First-principles data

| Formula | Case | Method | Remark | Oxygen 1s core-level binding energy minus its mean value in the film without defects [eV] |
|---|---|---|---|---|
| a-InGaZnO4 (low density, 5.53 g/cc) | O atom (neighbours Ga at 1.82 Å (which has 4 O), In at 2.14 Å (4 O), In at 2.19 Å (6 O); 2.94 Å from the defect) at an O vacancy holding two H (charge 0; as two H on metals; the missing O was bonded to 2 In and 2 Zn; nearest metals In at 2.0 Å, Zn at 2.2 Å, In at 2.3 Å, Zn at 2.5 Å and Zn at 3.5 Å) | r²SCAN ΔSCF | not checked against measurements; a learned potential made the glass | -0.36 |